## Mg2La2ZnCdIn2 (P-4m2)
r2SCAN+D3(BJ)+SOC results
energy of mixing from MgLaZnIn and MgLaCdIn in the F-43m structure: 0.313 meV/atom